Calculated properties

the reaction SiH2(SiH3)-SiH3 + OH⁻ (Si-Si cleavage, aqueous, Si cluster model) (extra explicit waters: 6, etchant: 1 M, mechanism: associative) was studied in ωB97M-V/SMD//B3LYP-D4 (remark: this method missed its lab check), where its reactant-complex free energy at 25 °C, referenced to the free reactants equals 29.0 kJ/mol, its Gibbs free energy change at 25 °C from the separated reactants to transition state 1 (Si-O bond-forming step) equals 46.8 kJ/mol, its G_rel of the 1st intermediate (adduct, T = 25 °C, referenced to separated reactants) equals 32.8 kJ/mol, its ΔG‡ of TS2 (Si–Si scission, 25 °C) measured from the separated reactants equals 55.4 kJ/mol, its ΔG of the second intermediate vs. separated reactants (bond broken, new group bound to the center, 25 °C) equals 36.4 kJ/mol and its relative Gibbs energy of the third transition state (hydrogen transfer, 25 °C, separated reactants = 0) equals 37.0 kJ/mol.
orthorhombic antipolar Hf0.5Zr0.5O2 (space group No. 61, Pbca) containing barium on 3.12% of its cation sites and charge-balancing oxygen vacancies on 1.56% of its O sites (epitaxially strained to the (111) plane of the polar phase at -2% biaxial strain, in its own lowest-energy orientation, single Zr16Hf15BaO63 SQS) was studied in r2SCAN (remark: not checked against measurements), where its energy referenced to the polar Pca21 film equals -26.5 meV per formula unit.
Mn on Si's site in 4H-SiC [P63mc] (4H polytype, quasi-cubic (k) Si site, charge -1, 4 unpaired electrons, no free-carrier scattering, 1e20 defects/cm³, averaged over directions) was studied in HSE06 (partly with r2SCAN force constants) + T-matrix and Boltzmann transport (remark: the same calculation in r2SCAN missed its lab check on dopants that give free carriers; the defect's scattering is probably a little low; leaves out scattering by the defect's spin or reorientation; rough, as its electronic state depends on the k-points), where its relative decrease in lattice thermal conductivity κ_L at room temperature equals 62 % and its increase in inverse thermal conductivity at room temperature equals 3.5 m K/kW.
Arsenic replacing selenium in MgZnSe2 [P-4m2] (ordered alloy) was studied in G₀W₀@r2SCAN + r2SCAN+rVV10 relaxation energies (remark: the host's gap may be too narrow; not converged with the cell's size; not checked against measurements), where its (0/-1) thermodynamic transition level above the valence band edge equals 1.55 eV.
Osmium replacing silicon in low quartz (SiO2) (charge -1, spin 3/2, about C2 symmetry, nucleus: Si with 4 O at 1.60 to 1.62 Å, 3.03 Å from the atom with the most spin, mean of 2 alike) was studied in HSE06 (remark: the isotropic part lacks core polarization), where its A_iso(²⁹Si) equals -3.97 MHz and its A_dip(²⁹Si) (A∥ = A_iso + 2A_dip) equals -0.74 MHz.
Within r2SCAN+rVV10, a free-standing (100) film of 6 cation layers cut from polar orthorhombic (Pca21) ZrO2 (polar axis c, with 2 NH3 taken up on each face per 26 Å² cell) (remark: not checked against measurements; the bare film is only metastable) is found to have a mean NH3 uptake energy per molecule, relative to the adsorbate-free film (negative if downhill) of -0.999 eV.
Within r2SCAN on HSE06 geometries, a pair made of nitrogen replacing oxygen and yttrium replacing zirconium in HfZrO4 [Pc] (polar orthorhombic phase, Hf and Zr in alternate (001) planes, charge +1, spin 1/2, on the O site with 2 Hf and 1 Zr at a mean 2.11 Å, about C1 symmetry, nucleus: Zr with 7 O at 1.99 to 2.26 Å, 2.99 Å from the atom with the most spin) is found to have a C_Q(⁹¹Zr) of -34.0 MHz and a spin density integrated over the atom's Voronoi cell of 0.003 electrons.
Silver replacing lead in Pb2ZrTiO6 [R3m] (3a site, CN = 9 (O), d_avg = 2.77 Å) was studied in r2SCAN with HSE06 band edges + a polaron self-interaction correction (remark: less sure for a partly filled d or f shell; a charge may not be stable; the host's gap is unsure; this method missed its lab check), where its (+1/0) thermodynamic transition level above the valence band edge equals 0.71 eV, its (+1/0) thermodynamic transition level below the conduction band edge equals 3.17 eV, its (0/-1) thermodynamic transition level above the valence band edge equals 0.83 eV and its (0/-1) thermodynamic transition level below the conduction band edge equals 3.05 eV.
Within r2SCAN with semicore states, an O atom (bonded to 3 Zn at 1.87 to 1.91 Å) in a-InZnO (In:Zn = 1:3) (pristine structure from quench run 7) (remark: such values missed their lab check; a learned potential made the glass) is found to have a C_Q (e²qQ/h) of ¹⁷O of 4.29 MHz.
Within optB88-vdW//rev-vdW-DF2, HCOOH* dissociation to HCOO* + H* on N(CH3)2/Mo(110) with 2.7 N(CH3)2 species/nm² (in-plane cell area 1.12 nm²) (remark: the same calculation in rev-vdW-DF2 missed its lab check on clean surfaces' barriers; any barrier to entering the layer is left out) is found to have a saddle-point energy with respect to the gaseous reactant of -1.18 eV.
Within PBE0-D3(BJ)//ωB97X-D3(BJ), the gas-phase dissociative electron attachment e⁻ + Hf(CF3)(NMe2)3 → Hf(CF3)(NMe2)2 + NMe2⁻ (remark: not checked against measurements) is found to have a minimum energy thermochemically required for the reaction at 0 K of 3.81 eV.
the reaction ScCp2Cl(g) + 1/2 Si2H6(g) → ScSi(s) + 2 CpH(g) + HCl(g) was studied in rev-vdW-DF2 (remark: this method missed its lab check, putting depositions too far uphill), where its reaction energy without zero-point or thermal corrections equals 2.36 eV, its reaction Gibbs energy at 200 °C with all gaseous species at partial pressures of 1 bar equals 1.45 eV, its reaction Gibbs energy at 300 °C with all gaseous species at partial pressures of 1 bar equals 1.25 eV and its reaction Gibbs energy at 400 °C with all gaseous species at partial pressures of 1 bar equals 1.06 eV.
Within r2SCAN-D4//ωB97X-D3(BJ), the gas-phase protolysis Ta(OH)2Br3 + H2O → Ta(OH)3Br2 + HBr (remark: the same calculation in ωB97M-V missed its lab check on transition metals' reaction enthalpies) is found to have a heat of reaction ΔH at 298 K of -2.1 kJ/mol.
Within harmonic transition-state theory on r2SCAN+rVV10//rev-vdW-DF2, the reaction Rh(MeCp)(chd)* + O* → Rh(cyclo[C(CH2)CHCHCHCH])(chd)* + OH* on Rh(111) precovered with 7.6 O per nm² (1.57 nm² cell, chd: 1,3-cyclohexadiene) (remark: the same calculation in rev-vdW-DF2 missed its lab check on clean surfaces' barriers; includes a transfer of charge that depends on the cell, and is probably overstated; the layer has a lower arrangement that the search missed; the layer rearranges into a higher form than its reference, and a lower one may exist; the search may have missed a lower arrangement of the layer; the slab's lower magnetic state isn't used; may be too fast, as any rise to the separated fragments isn't counted) is found to have a lg(k_f/s⁻¹) at 200 °C, site-normalised, unit coverages of 2.3, a lg(k_f/s⁻¹) at 300 °C, site-normalised, unit coverages of 4.0 and a lg(k_f/s⁻¹) at 400 °C, site-normalised, unit coverages of 5.2.
Within RPBE//rev-vdW-DF2, the reaction SiHCl3* → SiHCl2* + Cl* on Si-terminated PtSi(011) (axes b < a < c) precovered with 15.8 Si per nm² (1.58 nm² cell) (remark: the search may have missed a lower arrangement of the layer; the saddle is mainly another motion than the bond's breaking) is found to have a saddle-point energy with respect to the gaseous reactant of 1.02 eV.
Within r2SCAN ΔSCF on r2SCAN+rVV10 geometries, an O atom (in ClMoO2; bonded to Mo, and to W of the surface) of reacted MoO2Cl2 (split into ClMoO2 (on W) and Cl (on W)) on p(2×1)-O/W(110) (0.5 ML, threefold hollow) (θ = 0.88 nm⁻²) (remark: its lab check passed, but had no case like this; other products may be lower) is found to have an O 1s BE (vs. E_F, one-point calibration to experiment) of 530.38 eV.
Within PBE0-D3(BJ) on a saddle from the learned potential OrbMol-v2, Cu(acac) + NH3 → CuH(acac)(NH2) (oxidative addition, gas phase) (acac: acetylacetonate) (remark: not checked against measurements; DFT didn't confirm this saddle) is found to have a relative electronic energy ΔE of the singlet TS (separated reactants as zero) of 78.6 kJ/mol.
polar orthorhombic (Pca21) Hf0.5Zr0.5O2 with Ba on 3.12% of the cation sites and W on 3.12% of the cation sites (stress-free, one quasi-random Hf15Zr15BaWO64 cell, lowest unconstrained path found for polarization reversal in 32 formula units) was studied in PBEsol (remark: not checked against measurements), where its switching barrier E_b equals 30.0 meV per formula unit.
Within r2SCAN, a Zn atom (bonded to 4 O; 3.30 Å from the defect) at an O vacancy (charge +2; the missing O was bonded to 2 Ga and 1 Zn; nearest metals Ga at 1.9 Å, Zn at 2.3 Å, Ga at 2.6 Å, Zn at 3.2 Å and Zn at 3.2 Å) in a-In–Ga–Zn–O with cation ratio In:Ga:Zn = 1:2:1 (remark: such values missed their lab check; a learned potential made the glass) is found to have a ⁶⁷Zn quadrupole coupling constant (C_Q) of -8.4 MHz and a quadrupole asymmetry parameter η of 0.51.
A pair made of titanium replacing silicon and a missing nitrogen atom in β-Si3N4 (N site type: 3 × Si at mean 1.73 Å, spin polarization 1 μB at q = 0 and 0 μB at q = -1) was studied in r2SCAN (remark: such values missed their lab check), where its E_rel (q = 0, from the q = -1 geometry) equals 0.76 eV, its Huang–Rhys factor in charge state 0, starting from the geometry of charge state -1 equals 14, its effective harmonic phonon energy of the q = 0 potential energy curve in the 0/-1 configuration coordinate diagram equals 46 meV, its E_rel (q = -1, from the q = 0 geometry) equals 0.80 eV, its Huang–Rhys factor in charge state -1, starting from the geometry of charge state 0 equals 14 and its effective harmonic phonon energy of the q = -1 potential energy curve in the 0/-1 configuration coordinate diagram equals 50 meV.
CH on S's site in free-standing monolayer 1T-ZrS2 was studied in HSE06 (remark: one charge is never the lowest in HSE06 (negative U); such values missed their lab check), where its (+1/0) thermodynamic transition level above the valence band edge equals 1.46 eV, its (+1/0) thermodynamic transition level below the conduction band edge equals 0.59 eV, its absolute (+1/0) transition level (vacuum level = 0) equals -5.65 eV, its (0/-1) thermodynamic transition level above the valence band edge equals 0.47 eV, its (0/-1) thermodynamic transition level below the conduction band edge equals 1.58 eV and its absolute (0/-1) transition level (vacuum level = 0) equals -6.63 eV.
An O atom (bonded to 1 In and 3 Ga at 1.91 to 2.18 Å) in a-In–Ga–Zn–O with cation ratio In:Ga:Zn = 2:3:1 (pristine structure from quench run 8) was studied in r2SCAN with semicore states (remark: such values missed their lab check; a learned potential made the glass), where its C_Q (e²qQ/h) of ¹⁷O equals -2.84 MHz.
Within rev-vdW-DF2, the reaction CH3CH2CH2* → CH3CHCH2* + H* on Si/Ti-terminated C54-TiSi2(131) (axes a < b < c) (remark: not checked against measurements) is found to have an energy of reaction with all species adsorbed separately of 0.19 eV.
breakdown of Zn(C2H5)2* into Zn(C2H5)* and C2H5* on an Ru(0001) surface carrying a preadsorbed O layer of 9.8 atoms per nm² (in-plane cell area 1.02 nm²) was studied in r2SCAN+rVV10//rev-vdW-DF2 (remark: the same calculation in rev-vdW-DF2 missed its lab check on clean surfaces' barriers; any barrier to entering the layer is left out), where its saddle-point energy with respect to the gaseous reactant equals -1.52 eV.